First-principles data

compound & symmetry & system & theory & remark & result \\
\hline
In$_{5}$FeY & P4/mmm & neutral B interstitial defect, 28-atom cell, from the pure elements & BEEF-vdW & doubtful: it includes the strain energy of another functional's geometry & energy of formation 1.99 eV \\
In$_{3}$Pd$_{2}$Ca$_{3}$Ge & P-62m & - & DFT-HSE06 & doubtful: it includes the strain energy of another functional's geometry & E$_{f}$ -0.66 eV atom⁻¹ \\
Zn$_{5}$Rh$_{5}$Sr$_{2}$ & Pmmm & - & SOGGA & - & DOS within ~0.4 eV of E$_{F}$ 0.657 states/eV per atom \\
AuBa$_{2}$O$_{2}$Cl & R-3m & neutral Au vacancy, 42-atom cell & r²SCAN+D3(BJ) & - & cell spin magnetic moment 1 Bohr magnetons; maximum atom-resolved spin moment 0.070 Bohr magnetons \\
Cr$_{3}$N$_{2}$ & R-3c & neutral C interstitial defect, 40-atom cell & PBEsol+DMFT & - & largest paramagnetic-state d-shell local moment at long times 0.412 Bohr magnetons; largest equal-time local magnetic moment of any d shell 2.003 Bohr magnetons \\
MgCN$_{2}$ & R-3m & Co-on-Mg substitution, 1 in 16 & r²SCAN+rVV10 & - & cell spin magnetic moment 3 Bohr magnetons; maximum atom-resolved spin moment 2.601 Bohr magnetons \\
Ta$_{6}$Y$_{3}$ON$_{11}$ & Cm & middle pair & PET-OMAD-S (machine-learned potential) & - & pair interaction energy E$_{int}$ (negative values indicate attraction) -0.094 eV \\
InAl3PAs3 & Pmm2 & Pb substituting for In, 1 in 4 & vdW-DF-C09 & doubtful: it includes the strain energy of another functional's geometry & substitutional energy 1.47 eV \\
Pb$_{2}$NaCsBr$_{6}$ & R3 & - & DFT-HSE06 & - & calculated largest energy gap near the Fermi level 3.267 eV; calculated HOMO-LUMO gap 3.267 eV \\
Ir$_{4}$FeRu$_{4}$(1 0 1) & I4/mmm & 6.8 Å film & DFT-PBEsol & - & surface energy γ 3.46 J m⁻² \\
AlPd$_{2}$Ni$_{4}$Ti$_{5}$ & Imm2 & - & OFR2 & - & magnetization M 0.19 μB/atom \\
Y$_{3}$GeC(1 0 0) & Cmcm & 3.7 Å film & DFT-PBEsol & doubtful: the cells may differ in a second way, such as a distortion that only some of them made, so their differences needn't come from the stated change & work function Φ 2.59 eV \\
Zn$_{2}$NiSc$_{3}$ & Cmmm & - & DFT-PBEsol & - & E$_{f}$ -0.42 eV atom⁻¹ \\
Si$_{2}$C(1 1 0) & I4$_{1}$/amd & 8.0 Å film & BLYP & - & DOS within ~0.2 eV of E$_{F}$ 0.178 states/eV per atom \\
Nb4AlC2P & P-6m2 & Hg substituting for Al, 1 in 4 & DFT-r2SCAN & - & DOS within ~0.4 eV of E$_{F}$ 0.377 states/eV per atom \\
Nb$_{5}$Ti$_{5}$Si$_{6}$ & Amm2 & Mn-on-Nb substitution (next to 6 Nb, 5 Si and 4 Ti), 1 in 10 & HISS & - & DOS within ~0.4 eV of E$_{F}$ 0.476 states/eV per atom; spin polarization around the Fermi energy -3.62 %; cell spin magnetic moment 3.767 Bohr magnetons; maximum atom-resolved spin moment 4.265 Bohr magnetons \\